Simulation summary

Formula  Case  Method  Remark  Result
Cl/RuAl(100) (adatom, Al-terminated surface, preadsorbed CH3 at 5.6 nm⁻²)  surface cell area 1.07 nm²  optB88-vdW//rev-vdW-DF2  the same calculation in rev-vdW-DF2 missed its lab check on clean surfaces  Ead (negative = bound) -3.81 eV; change in adsorption energy relative to the clean surface (positive = weaker binding) 0.44 eV
H2 adsorbed on a free monolayer of WSe2  coverage 0.66 per nm², intact  RPBE-D3//r²SCAN+rVV10  not checked against measurements  energy of adsorption, negative when adsorption is favorable -0.06 eV
bis(1-dimethylamino-2-propoxo)nickel adsorbed on bare Cu(111)  molecularly adsorbed at 0.67 per nm²  r²SCAN+rVV10  this method missed its lab check; partly dissociated, with a bond stretched by over 18%  energy of adsorption, negative when adsorption is favorable -2.20 eV
Ta(NMe2)5 adsorbed on bare Si(100), with buckled dimers (p(2×2))  molecularly adsorbed at 0.85 per nm²  r²SCAN+rVV10  this method missed its lab check; partly dissociated, with a bond stretched by over 18%; at best metastable, as a reacted form is lower in r2SCAN+rVV10  energy of adsorption, negative when adsorption is favorable -2.20 eV
Si2Cl6 adsorbed on α-cristobalite SiO2(101) with 2.4 OSiMe3 and 2.4 OH per nm²  coverage 0.61 per nm², intact  ωB97M-V//r²SCAN+rVV10  not checked against measurements; distant slab atoms move, so it may depend on the cell's size; one of several forms of this termination  energy of adsorption, negative when adsorption is favorable -0.59 eV
SiBrCl3 on Si-terminated HfSi(210) (b < c < a setting)  -  optB88-vdW//rev-vdW-DF2  the same calculation in rev-vdW-DF2 missed its lab check  Ead (negative = bound) -0.84 eV; formation energy relative to HCl(g), SiH4(g), HBr(g) and H2(g) -4.05 eV
AsH3 + bare rutile TiO2(110) system  molecularly adsorbed at 0.87 per nm²  rev-vdW-DF2//r²SCAN+rVV10  not checked against measurements; depends on the slab's thickness  energy of adsorption, negative when adsorption is favorable -0.58 eV
XeF2 adsorbed on the amorphous HfO2 surface carrying 6.7 OH per square nanometre  molecularly adsorbed at 0.84 per nm²  rev-vdW-DF2//r²SCAN+rVV10  not checked against measurements; one small patch, and a learned potential made the glass; at best metastable, as a reacted form is lower in r2SCAN+rVV10  energy of adsorption, negative when adsorption is favorable -0.56 eV
acetylacetone (enol) adsorbed on bare monoclinic ZrO2(-111)  molecularly adsorbed at 0.75 per nm²  RPBE-D3//r²SCAN+rVV10  at best metastable, as a reacted form is lower in r2SCAN+rVV10  energy of adsorption, negative when adsorption is favorable -1.04 eV
ZnEt2 adsorbed on bare NiSi(010), in the setting Pnma, whose b is the shortest axis  molecularly adsorbed at 0.44 per nm²  rev-vdW-DF2  not checked against measurements; the thin slab distorts; the surface is metastable, as it has a lower form; at best metastable, as a reacted form is lower in r2SCAN+rVV10  energy of adsorption, negative when adsorption is favorable -1.13 eV
SiHCl3* on Co(0001)  -  optB88-vdW//rev-vdW-DF2  the same calculation in rev-vdW-DF2 missed its lab check; some starts fell apart, so it may be short-lived  Ead (negative = bound) -0.53 eV; E_form (ref. HCl(g), SiH4(g), H2(g)) -3.03 eV
amorphous Si3N4 with 4.3 NH2 and 4.3 NH per nm², with adsorbed N2  molecularly adsorbed at 0.86 per nm²  r²SCAN+rVV10  not checked against measurements; one small patch, and a learned potential made the glass; the surface is metastable, as it has a lower form  energy of adsorption, negative when adsorption is favorable -0.17 eV
NH3 adsorbed on Ir(111)-(2×2)-O with 0.25 ML O in fcc hollows  molecularly adsorbed at 0.98 per nm²  r²SCAN+rVV10 in VASP  not checked against measurements  energy of adsorption, negative when adsorption is favorable -1.74 eV
H atom adsorbed on bare TaC(100)  coverage of 0.78 nm⁻²  vdW-DF2  the same calculation in r2SCAN+rVV10 missed its lab check  energy of adsorption, negative when adsorption is favorable -2.58 eV; adsorption energy referenced to half a gas-phase H2 molecule -0.14 eV
HN(CH3)2 on Al-terminated gamma-TiAl(110)  -  rev-vdW-DF2  this method missed its lab check  Ead (negative = bound) -1.15 eV; E_form (ref. CH4(g), NH3(g), H2(g)) 0.74 eV
HN(CH3)2 adsorbed on Si-terminated hexagonal MoSi2(10-11)  -  rev-vdW-DF2  this method missed its lab check  Ead (negative = bound) -1.27 eV; E_form (ref. CH4(g), NH3(g), H2(g)) 0.62 eV
Al(N(CH3)2)2(Me-amd) adsorbed on Al-terminated θ-CuAl2(001)  Me-amd: N,N'-dimethylacetamidinate  optB88-vdW//rev-vdW-DF2  the same calculation in rev-vdW-DF2 missed its lab check  Ead (negative = bound) -2.68 eV; formation energy taking Al(s), CH4(g), NH3(g) and H2(g) as the reference states 3.63 eV
bis(N,N'-diisopropylacetamidinato)iron adsorbed on hydroxylated α-Al2O3(0001), with 15.3 bridging OH per nm²  molecularly adsorbed at 0.73 per nm²  RPBE-D3//r²SCAN+rVV10  not checked against measurements  energy of adsorption, negative when adsorption is favorable -1.30 eV
N2 on the Si/Ti-terminated C54 TiSi2(131) surface (a < b < c setting)  -  r²SCAN+rVV10//rev-vdW-DF2  the same calculation in rev-vdW-DF2 missed its lab check  Ead (negative = bound) -0.79 eV; formation energy w.r.t. NH3(g) + H2(g) 1.20 eV
aniline adsorbed on clean Ta(110)  molecularly adsorbed at 0.81 per nm²  r²SCAN+rVV10  this method missed its lab check  energy of adsorption, negative when adsorption is favorable -3.91 eV
O-precovered Ru(0001) (11.8 O per nm²) with adsorbed HCOOH  surface cell area 1.02 nm²  r²SCAN+rVV10//rev-vdW-DF2  the same calculation in rev-vdW-DF2 missed its lab check on clean surfaces  Ead (negative = bound) -0.87 eV; change in adsorption energy relative to the clean surface (positive = weaker binding) 0.15 eV
SiCl4* on Rh(211)  -  rev-vdW-DF2  this method missed its lab check  Ead (negative = bound) -0.84 eV; E_form (ref. HCl(g), SiH4(g), H2(g)) -4.00 eV
chd adsorbed on Ru/Si-terminated CsCl-type RuSi(110)  chd: 1,3-cyclohexadiene  optB88-vdW//rev-vdW-DF2  the same calculation in rev-vdW-DF2 missed its lab check  Ead (negative = bound) -1.41 eV; formation energy w.r.t. CH4(g) + H2(g) 5.09 eV
adsorbed PH3 on the O-terminated TiN(111) surface, where O fully occupies the next N layer and every third O carries one H  molecularly adsorbed at 1.08 per nm²  vdW-DF2  not checked against measurements; an idealized termination  energy of adsorption, negative when adsorption is favorable -0.33 eV